First-principles data

[r2SCAN+rVV10] AlPSe (space group C2/m): number of electrons in occupied 3p states per Al atom = 1.7, number of electrons in occupied 3p states per P atom = 3.5, normalized first moment of the occupied P 3p projected density of states about the VBM = -3.24 eV, number of electrons in occupied 4p states per Se atom = 4.5, normalized first moment of the occupied Se 4p projected density of states about the VBM = -3.61 eV
[r2SCAN+rVV10] Tl2MgSnS4 (thallium magnesium tin sulfide) (space group I-42m): number of electrons in occupied 6s states per Tl atom = 1.8, normalized first moment of the occupied Tl 6s projected density of states about the VBM = -4.35 eV, number of electrons in occupied 6p states per Tl atom = 1.0, number of electrons in occupied 5s states per Sn atom = 1.2, normalized first moment of the occupied Sn 5s projected density of states about the VBM = -8.54 eV, number of electrons in occupied 5p states per Sn atom = 2.0
[r2SCAN+rVV10] Ba2NiBi5 intermetallic (space group I4mm): number of electrons in occupied 6p states per Bi atom = 3.6, centre of gravity of the occupied Bi 6p states with respect to the Fermi energy = -2.38 eV
[r2SCAN+rVV10] SrB2Cl8 (space group C2/c): number of electrons in occupied 2p states per B atom = 2.1, number of electrons in occupied 3p states per Cl atom = 5.3, normalized first moment of the occupied Cl 3p projected density of states about the VBM = -1.90 eV
[r2SCAN+rVV10] C28H24O4 (space group P-1): number of electrons in occupied 2p states per C atom = 2.8, normalized first moment of the occupied C 2p projected density of states about the VBM = -5.35 eV, number of electrons in occupied 1s states per H atom = 0.7, normalized first moment of the occupied H 1s projected density of states about the VBM = -5.96 eV, number of electrons in occupied 2p states per O atom = 4.4, normalized first moment of the occupied O 2p projected density of states about the VBM = -4.95 eV
[r2SCAN+rVV10] LiTlSnS2 (space group C2/m): number of electrons in occupied 6s states per Tl atom = 1.9, normalized first moment of the occupied Tl 6s projected density of states about the VBM = -5.15 eV, number of electrons in occupied 6p states per Tl atom = 1.0, number of electrons in occupied 5s states per Sn atom = 1.6, normalized first moment of the occupied Sn 5s projected density of states about the VBM = -6.42 eV, number of electrons in occupied 5p states per Sn atom = 2.0
[r2SCAN+rVV10] C18H21N (space group P-1): number of electrons in occupied 2p states per C atom = 2.9, normalized first moment of the occupied C 2p projected density of states about the VBM = -3.94 eV, number of electrons in occupied 1s states per H atom = 0.7, normalized first moment of the occupied H 1s projected density of states about the VBM = -4.42 eV, number of electrons in occupied 2p states per N atom = 3.5, normalized first moment of the occupied N 2p projected density of states about the VBM = -2.77 eV
[r2SCAN] Gd2YPt2CuIn3 (space group Amm2): number of electrons in occupied 5d states per Pt atom = 9.0, centre of gravity of the occupied Pt 5d states with respect to the Fermi energy = -3.37 eV, number of electrons in occupied 3d states per Cu atom = 9.7, centre of gravity of the occupied Cu 3d states with respect to the Fermi energy = -3.34 eV, number of electrons in occupied 5s states per In atom = 1.2, centre of gravity of the occupied In 5s states with respect to the Fermi energy = -5.83 eV
[r2SCAN+U] CsRb2PuI8 (cesium rubidium plutonium iodide) (space group P2/m): number of electrons in occupied 5p states per Cs atom = 6.0, centre of gravity of the occupied Cs 5p states with respect to the Fermi energy = -7.93 eV, number of electrons in occupied 4p states per Rb atom = 6.0, centre of gravity of the occupied Rb 4p states with respect to the Fermi energy = -10.41 eV, number of electrons in occupied 6d states per Pu atom = 2.3, number of electrons in occupied 5f states per Pu atom = 5.1
[r2SCAN+rVV10] Fr2Hg3I8 (francium mercury iodide) (space group Cm): number of electrons in occupied 5d states per Hg atom = 10, normalized first moment of the occupied Hg 5d projected density of states about the VBM = -6.12 eV, number of electrons in occupied 5p states per I atom = 5.5, normalized first moment of the occupied I 5p projected density of states about the VBM = -1.28 eV
[r2SCAN] PdCu3Zn4 (space group P4/mmm): number of electrons in occupied 4d states per Pd atom = 9.6, centre of gravity of the occupied Pd 4d states with respect to the Fermi energy = -3.49 eV, number of electrons in occupied 3d states per Cu atom = 9.8, centre of gravity of the occupied Cu 3d states with respect to the Fermi energy = -3.32 eV, number of electrons in occupied 3d states per Zn atom = 10, centre of gravity of the occupied Zn 3d states with respect to the Fermi energy = -7.65 eV
[r2SCAN+rVV10] La4Sb2AsN2 (space group C2/m): number of electrons in occupied 5p states per Sb atom = 3.6, centre of gravity of the occupied Sb 5p states with respect to the Fermi energy = -1.85 eV, number of electrons in occupied 4s states per As atom = 1.5, centre of gravity of the occupied As 4s states with respect to the Fermi energy = -9.20 eV, number of electrons in occupied 4p states per As atom = 3.8, centre of gravity of the occupied As 4p states with respect to the Fermi energy = -1.20 eV
[r2SCAN] Pd2Ag6Au (space group P42/mnm): number of electrons in occupied 4d states per Pd atom = 9.6, centre of gravity of the occupied Pd 4d states with respect to the Fermi energy = -2.12 eV, number of electrons in occupied 4d states per Ag atom = 9.9, centre of gravity of the occupied Ag 4d states with respect to the Fermi energy = -4.61 eV, number of electrons in occupied 5d states per Au atom = 9.8, centre of gravity of the occupied Au 5d states with respect to the Fermi energy = -4.24 eV
[r2SCAN] CaCoZnGa2 intermetallic (space group P4/mmm): number of electrons in occupied 3d states per Co atom = 8.0, centre of gravity of the occupied Co 3d states with respect to the Fermi energy = -2.26 eV, number of electrons in occupied 3d states per Zn atom = 10, centre of gravity of the occupied Zn 3d states with respect to the Fermi energy = -7.33 eV, number of electrons in occupied 4s states per Ga atom = 1.4, centre of gravity of the occupied Ga 4s states with respect to the Fermi energy = -6.43 eV
[r2SCAN] PtAl8 intermetallic (space group I4/mmm): number of electrons in occupied 5d states per Pt atom = 9.0, centre of gravity of the occupied Pt 5d states with respect to the Fermi energy = -4.51 eV, number of electrons in occupied 3p states per Al atom = 2.1, centre of gravity of the occupied Al 3p states with respect to the Fermi energy = -4.63 eV
[r2SCAN] Y2Ni4ZnSn3 intermetallic (space group P-4m2): number of electrons in occupied 4d states per Y atom = 2.1, centre of gravity of the occupied Y 4d states with respect to the Fermi energy = -2.27 eV, number of electrons in occupied 3d states per Ni atom = 9.0, centre of gravity of the occupied Ni 3d states with respect to the Fermi energy = -1.74 eV, number of electrons in occupied 3d states per Zn atom = 10, centre of gravity of the occupied Zn 3d states with respect to the Fermi energy = -7.19 eV
[r2SCAN] MgPd5Al2 (space group Pbam): number of electrons in occupied 4d states per Pd atom = 9.4, centre of gravity of the occupied Pd 4d states with respect to the Fermi energy = -3.37 eV, number of electrons in occupied 3p states per Al atom = 2.1, centre of gravity of the occupied Al 3p states with respect to the Fermi energy = -4.05 eV
[r2SCAN+rVV10] Cs2PbZnCl6 (space group Fm-3m): number of electrons in occupied 5p states per Cs atom = 6.0, normalized first moment of the occupied Cs 5p projected density of states about the VBM = -6.87 eV, number of electrons in occupied 6s states per Pb atom = 1.9, normalized first moment of the occupied Pb 6s projected density of states about the VBM = -6.15 eV, number of electrons in occupied 6p states per Pb atom = 1.3, number of electrons in occupied 3d states per Zn atom = 10
[r2SCAN] LaMoO4F (lanthanum fluoride molybdate) (space group C2/m): number of electrons in occupied 5d states per La atom = 1.0, normalized first moment of the occupied La 5d projected density of states about the VBM = -2.46 eV, number of electrons in occupied 4f states per La atom = 0.2, normalized first moment of the occupied La 4f projected density of states about the VBM = -1.53 eV, number of electrons in occupied 4d states per Mo atom = 3.4, normalized first moment of the occupied Mo 4d projected density of states about the VBM = -3.35 eV
[r2SCAN] Mg6AlS8 (space group Fm-3m): number of electrons in occupied 3p states per Al atom = 1.8, number of electrons in occupied 3p states per S atom = 5.2, centre of gravity of the occupied S 3p states with respect to the Fermi energy = -1.90 eV
[r2SCAN+rVV10] MnTeS (space group P2/m): number of electrons in occupied 3d states per Mn atom = 5.4, centre of gravity of the occupied Mn 3d states with respect to the Fermi energy = -3.53 eV, number of electrons in occupied 5s states per Te atom = 1.9, centre of gravity of the occupied Te 5s states with respect to the Fermi energy = -11.42 eV, number of electrons in occupied 5p states per Te atom = 4.2, centre of gravity of the occupied Te 5p states with respect to the Fermi energy = -2.98 eV
[r2SCAN] CaAu4Si2 (calcium gold silicide) (space group Cmmm): number of electrons in occupied 5d states per Au atom = 9.7, centre of gravity of the occupied Au 5d states with respect to the Fermi energy = -5.07 eV, number of electrons in occupied 3p states per Si atom = 3.3, centre of gravity of the occupied Si 3p states with respect to the Fermi energy = -4.17 eV
[r2SCAN] V12ZnGe3 (vanadium zinc germanide) (space group Pmmm): number of electrons in occupied 4p states per Ge atom = 3.3, centre of gravity of the occupied Ge 4p states with respect to the Fermi energy = -3.68 eV
[r2SCAN+rVV10] C15H13N3O5 (space group P-1): number of electrons in occupied 2p states per N atom = 2.8, normalized first moment of the occupied N 2p projected density of states about the VBM = -5.81 eV
[r2SCAN] SrAg3Al2 (space group Pnma): number of electrons in occupied 4d states per Ag atom = 9.8, centre of gravity of the occupied Ag 4d states with respect to the Fermi energy = -5.44 eV, number of electrons in occupied 3p states per Al atom = 2.8, centre of gravity of the occupied Al 3p states with respect to the Fermi energy = -2.99 eV
[r2SCAN+rVV10] C26H28N6O4S2 (space group P-1): number of electrons in occupied 2p states per C atom = 2.7, normalized first moment of the occupied C 2p projected density of states about the VBM = -4.88 eV, number of electrons in occupied 1s states per H atom = 0.7, normalized first moment of the occupied H 1s projected density of states about the VBM = -5.63 eV, number of electrons in occupied 2p states per O atom = 4.7, normalized first moment of the occupied O 2p projected density of states about the VBM = -2.85 eV
[r2SCAN] TiNiGe2 (titanium nickel germanide) (space group P4/nmm): number of electrons in occupied 3d states per Ti atom = 3.0, centre of gravity of the occupied Ti 3d states with respect to the Fermi energy = -1.96 eV, number of electrons in occupied 3d states per Ni atom = 8.8, centre of gravity of the occupied Ni 3d states with respect to the Fermi energy = -2.41 eV, number of electrons in occupied 4s states per Ge atom = 1.4, centre of gravity of the occupied Ge 4s states with respect to the Fermi energy = -9.01 eV
[r2SCAN+rVV10] CuC10N2H6I4Cl2 (space group P-1): number of electrons in occupied 1s states per H atom = 0.7, normalized first moment of the occupied H 1s projected density of states about the VBM = -6.44 eV, number of electrons in occupied 5p states per I atom = 4.9, normalized first moment of the occupied I 5p projected density of states about the VBM = -1.86 eV, number of electrons in occupied 3p states per Cl atom = 5.6, normalized first moment of the occupied Cl 3p projected density of states about the VBM = -1.79 eV
[r2SCAN] MgGaN (space group P4/nmm): number of electrons in occupied 4s states per Ga atom = 1.0, centre of gravity of the occupied Ga 4s states with respect to the Fermi energy = -7.16 eV, number of electrons in occupied 4p states per Ga atom = 1.7, centre of gravity of the occupied Ga 4p states with respect to the Fermi energy = -4.50 eV, number of electrons in occupied 2p states per N atom = 4.7, centre of gravity of the occupied N 2p states with respect to the Fermi energy = -3.23 eV
[r2SCAN] Pd4AgAu intermetallic (space group P2/c): number of electrons in occupied 4d states per Pd atom = 9.4, centre of gravity of the occupied Pd 4d states with respect to the Fermi energy = -2.05 eV, number of electrons in occupied 4d states per Ag atom = 9.8, centre of gravity of the occupied Ag 4d states with respect to the Fermi energy = -4.07 eV, number of electrons in occupied 5d states per Au atom = 9.7, centre of gravity of the occupied Au 5d states with respect to the Fermi energy = -3.91 eV
[r2SCAN+U] NiSe2O5 (nickel diselenite) (space group C2/c): number of electrons in occupied 3d states per Ni atom = 8.2, normalized first moment of the occupied Ni 3d projected density of states about the VBM = -2.58 eV, number of electrons in occupied 4p states per Se atom = 2.0, normalized first moment of the occupied Se 4p projected density of states about the VBM = -5.07 eV, number of electrons in occupied 2p states per O atom = 4.8, normalized first moment of the occupied O 2p projected density of states about the VBM = -3.11 eV
[r2SCAN] YPtGe (space group P-6m2): number of electrons in occupied 4d states per Y atom = 2.0, centre of gravity of the occupied Y 4d states with respect to the Fermi energy = -2.98 eV, number of electrons in occupied 5d states per Pt atom = 9.0, centre of gravity of the occupied Pt 5d states with respect to the Fermi energy = -3.59 eV, number of electrons in occupied 4s states per Ge atom = 1.4, centre of gravity of the occupied Ge 4s states with respect to the Fermi energy = -9.12 eV